[LAK on r²SCAN geometries] amorphous indium gallium zinc oxide with an atomic ratio of In:Ga:Zn = 3:1:1, O atom (bonded to 4 In; 3.08 Å from the defect) at interstitial H (charge +1; as a hydroxyl; nearest metals In at 2.6 Å, In at 2.7 Å, Zn at 2.9 Å, In at 2.9 Å and In at 3.1 Å) (remark: such values missed their lab check; a learned potential made the glass): C_Q (e²qQ/h) of ¹⁷O = -2.63 MHz
[r²SCAN+rVV10] NiSi(010) (clean surface, Pnma indexing, b = shortest axis), Cl atom (bonded to Si) of intact adsorbed SiCl4, surface coverage 0.89 nm⁻² (remark: the thin slab distorts; the surface is metastable, as it has a lower form; at best metastable, as a reacted form is lower): bonded Cl–Si distance = 2.05 Å, vertical position with respect to the top non-H surface atom prior to adsorption = 4.0 Å
[scalar-relativistic r²SCAN] an isolated pair of neutral Ca and Tl atoms, lowest electronic state found, positive if the Tl end is positive: μ at 1.3 Å separation = -7.14 D, μ at 1.4 Å separation = -1.28 D, μ at 1.5 Å separation = -1.68 D, μ at 1.6 Å separation = -1.88 D, μ at 1.8 Å separation = -1.98 D, μ at 2 Å separation = -2.22 D
[DD-PBE0 on HSE06 geometries] alpha-quartz SiO2 [P3221], C on O's site next to C on Si's site, charge +1, spin 1/2, about C1 symmetry, nucleus: O with 1 C at 1.28 Å and 1 Si at 1.70 Å, 2.31 Å from the atom with the most spin: isotropic hyperfine parameter a for ¹⁷O = -25.8 MHz, axial component of the ¹⁷O hyperfine tensor, (A∥ − A_iso)/2 = -8.78 MHz, ¹⁷O quadrupole coupling constant = -8.72 MHz, atomic spin population (Voronoi partitioning) = 0.049 electrons
[LDA] 5-layer stack of WS2 in AbA BcB CaC AcA CbC stacking, sites labeled bottom to top, uppercase for anions and lowercase for cations (remark: not checked against measurements): in-plane lattice parameter a constrained to the monolayer value = 3.131 Å, potential step (top vacuum minus bottom vacuum) = -238.3 mV, out-of-plane 2D polarization (positive upward) = -2.110 pC/m
[HSE06] Hf0.5Zr0.5O2 (polar orthorhombic, No. 29) doped with Ca and W on 6.25% and 6.25% of the cation sites respectively, unstressed, one Hf14Zr14Ca2W2O64 special quasi-random structure, single-domain, long axis labelled 1, positive 3 along the polarization relative to the fluorite parent phase (remark: not checked against measurements): piezoelectric charge coefficient (d33) = -1.8 pm/V, piezoelectric charge coefficient (d31) = -7.4 pm/V, piezoelectric charge coefficient (d32) = -1.8 pm/V, piezoelectric charge coefficient (d15) = -5.2 pm/V, piezoelectric charge coefficient (d24) = 6.6 pm/V, d33,f (clamped film, along c) = -4.06 pm/V
[B3LYP-D4/C-PCM] the first intermediate in the aqueous cleavage of the Si-Si bond of SiH2(SiH3)-SiH3 (a cluster model of silicon) by HO2⁻ (keeping its O-O bond), 3 further explicit waters, etchant at 1 mol/L, associative path; at this point: adduct: interatomic distance r(Si-Si) for the bond to the departing group = 2.357 Å, interatomic distance between Si and O in the new bond = 1.985 Å, new bond–leaving group bond angle = 86 degrees
[LAK on r²SCAN geometries] InGaZnO4 in a low-density amorphous state at 5.24 g/cm³, O atom (bonded to 4 In; 3.54 Å from the defect) at an O vacancy (charge 0; the missing O was bonded to 1 In, 1 Ga and 1 Zn; nearest metals Ga at 1.5 Å, In at 1.9 Å, Zn at 3.0 Å, Zn at 3.4 Å and Zn at 3.7 Å) (remark: such values missed their lab check; a learned potential made the glass): C_Q (e²qQ/h) of ¹⁷O = 1.84 MHz
[r²SCAN+rVV10] O-deficient monoclinic ZrO2 (P21/c) with 3.12% of O sites vacant and uncompensated, sharing the in-plane lattice of the polar phase's (001) film at +2% biaxial strain, in the orientation where its own energy is lowest, Zr32O62 computational cell: Born effective charge Z* of Zr (average) = 5.20 e, Born effective charge Z* of O (average) = -2.69 e
[r²SCAN-D4/SMD//B3LYP-D4] aqueous cleavage of the Si-O bond of Si(CH=CH2)(OH)2-OSiH3 (a cluster model of a low-k film or a silane's monolayer) by HF, 1 M etchant, 3 more waters treated explicitly, associative channel (remark: this method missed its lab check): ΔG of the reactant complex vs. separated reactants (25 °C) = 10.9 kJ mol⁻¹, ΔG(separated reactants → TS1) for Si-F formation with 2 H transfers at 25 °C = 43.2 kJ mol⁻¹, relative Gibbs energy of intermediate 1 (adduct, 25 °C, separated reactants = 0) = 40.6 kJ mol⁻¹, Gibbs free energy of the second intermediate (adduct) relative to the separated reactants at 25 °C = 41.9 kJ mol⁻¹, Gibbs free energy of the product complex relative to the separated reactants at 25 °C = 6.6 kJ mol⁻¹
[ωB97X-D3(BJ)] gaseous VI⁺, quartet, cation of: vanadium monoiodide: distance between V and I = 2.434 Å
[transition-state theory on RPBE//r²SCAN+rVV10] Si0.5Ge0.5(100)-(2×1) surface, each dimer atom capped by one H, etch step H2O2(g) → H2O (near the surface, with no covalent bond to it) + O (on its neighbour Si and the site's own Ge), with the surface's Si-Ge (the named bond) parted (the first reaction of H2O2 near the Ge-Si dimer bond of (*Ge)2(*SiH)GeH), surface unit cell of 1.22 nm² (remark: r2SCAN+rVV10 missed its lab check on barriers; another bond may react more easily; one random arrangement of the alloy): log10 of the pseudo-first-order rate constant in s⁻¹ per free site, from the gas at 1 Torr and 25 °C = -11.1, log10 of the pseudo-first-order rate constant in s⁻¹ per free site, from the gas at 1 Torr and 250 °C = -5.3, log10 of the pseudo-first-order rate constant in s⁻¹ per free site, from the gas at 1 Torr and 600 °C = -2.0
[ωB97X-D3(BJ)] gaseous ScCl2(OiPr)⁺, doublet, cation of: dichloro(isopropoxo)scandium: ZPE correction = 2.677 eV
[scalar-relativistic ωB97M-V] an isolated pair of neutral N and Mg atoms, lowest electronic state found, relative to the separate atoms (remark: not checked against measurements): two-body interaction energy at 1.3 Å separation = 6.894 eV, two-body interaction energy at 1.4 Å separation = 4.082 eV, two-body interaction energy at 1.5 Å separation = 2.101 eV, two-body interaction energy at 1.6 Å separation = 0.911 eV, two-body interaction energy at 1.8 Å separation = -0.195 eV, two-body interaction energy at 2 Å separation = -0.616 eV
[one-shot HSE06 on r²SCAN+rVV10 orbitals and geometries] slab model of the monoclinic HfO2 (010) surface (P21/c, free-standing, 6 cation layers), oxygen replaced with nitrogen on both faces, 1 × (3 out, 2 in) per face per 26 Å² cell (remark: not checked against measurements): surface energy γ (mean of both faces, relative to the crystal and free NH3 and H2O at 0 K) = 4.8 J/m², formation energy relative to bulk monoclinic P21/c and gas-phase NH3 and H2O at 0 K = 1327.3 meV per cation, ΔE_rxn for the bare film reacting with NH3 to release H2O, per 3 O exchanged for 2 N (negative = exothermic) = 5.608 eV, ionisation potential shift relative to the clean slab (measured from the bulk valence band maximum, averaged over the two faces) = 0.01 eV
[rev-vdW-DF2] the reaction PO* → O* + P* on Al/Rh-terminated RhAl(110) (remark: this method missed its lab check): E_TS − E_IS, with the adsorbed reactant as initial state = 0.57 eV
[LDA] rocksalt MgO/BeO (110) superlattice, 7 and 1 cation planes in turn, stress-free, space group Pm, pseudocubic axes a ≤ b, single domain at 0 K and fixed strain (remark: not checked against measurements; r2SCAN+rVV10 misses the rise in permittivity seen in real (Be,Mg)O films): dielectric constant perpendicular to the layers from a finite difference between ±1 MV/cm = 8.90, out-of-plane polarisation induced by a field of 1 MV/cm = 0.70 μC/cm², energy storage density at 1 MV/cm perpendicular to the layers = 0.35 J/cm³
[PBE0-D3(BJ) on r²SCAN+rVV10 geometries] a-Al2O3, reaction Al-O + H2S → Al-SH + H-O of one molecule with one Al-O bond, single typical site: bond length 1.75 Å, Al under attack with 4 O neighbors, departing O with 3 Al neighbors and angles to the bond of 123° and 132° (remark: barely checked against measurements; a learned potential made the glass; other bonds change too; probably about 0.2 eV too low, to judge by coupled cluster on molecules; the search is unsure in glasses with a metal; the attacked bond doesn't fully break): energy of the activated complex relative to the free gas and the bare glass = 3.82 eV
[binary-encounter-Bethe (BEB) theory on Hartree-Fock orbitals with an ωB97M-V threshold] gaseous Ni(MeCp)(allyl), name: (allyl)(methylcyclopentadienyl)nickel (remark: not checked against measurements; its ionization threshold is unsure; Hartree-Fock's electronic state may differ from DFT's): ionization rate constant K_iz for Maxwellian electrons at T_e = 2 eV = 1.3e-15 m³/s, ionization rate constant K_iz for Maxwellian electrons at T_e = 3 eV = 6.8e-15 m³/s, ionization rate constant K_iz for Maxwellian electrons at T_e = 5 eV = 3.4e-14 m³/s, ionization rate constant K_iz for Maxwellian electrons at T_e = 10 eV = 1.5e-13 m³/s
[rev-vdW-DF2] TiI4* → TiI3* + I* on C49 TiSi2(021) (Si-terminated, a < c < b setting) (remark: this method missed its lab check; the surface itself rearranges; the saddle has no imaginary mode on a rigid slab; it probably has a faster way to split): E_TS − E_IS, with the adsorbed reactant as initial state = 0.03 eV
[LAK on r²SCAN geometries] amorphous In-Ga-Zn oxide (In:Ga:Zn = 3:2:1), O atom (bonded to 1 In, 1 Ga and 1 Zn; 3.19 Å from the defect) at an O vacancy holding two H (charge +2; as one H on metal and a hydroxyl; the missing O was bonded to 2 In and 1 Zn; nearest metals In at 1.9 Å, Zn at 2.3 Å, In at 2.6 Å, Ga at 2.9 Å and Ga at 3.3 Å) (remark: such values missed their lab check; a learned potential made the glass): C_Q (e²qQ/h) of ¹⁷O = 3.62 MHz
[HSE06 on r²SCAN+rVV10 geometries] (Al, Ta) co-doped monoclinic Hf0.5Zr0.5O2 (P21/c) with 6.25% Al and 6.25% Ta on the cation sites, polar-phase (001) in-plane lattice, ε_∥ = +2%, this phase in its lowest-energy epitaxial orientation, single quasirandom Hf14Zr14Al2Ta2O64 supercell (remark: not checked against measurements): calculated energy band gap (counting any defect levels) = 5.2 eV
[r²SCAN] Pca21-phase Hf0.5Zr0.5O2 doped with 6.25% La and 6.25% Al (cation-site basis) and containing 3.12% compensating O vacancies (O-site basis), unstressed, one Hf14Zr14La2Al2O62 special quasi-random structure, single-domain, long axis labelled 1, positive 3 along the polarization relative to the fluorite parent phase (remark: not checked against measurements; the polar phase is strongly distorted): piezoelectric constant e33 = -1.48 C/m², piezoelectric constant e31 = -0.81 C/m², piezoelectric constant e32 = -1.73 C/m², piezoelectric constant e15 = -0.16 C/m², piezoelectric constant e24 = 0.89 C/m²
[PBE0-D3(BJ)//ωB97X-D3(BJ)] gaseous CoCp(CO), name: carbonyl(cyclopentadienyl)cobalt (remark: the singlet is spin-contaminated, so the true gap is probably about twice this): ΔE_elec(singlet − triplet) = 0.53 eV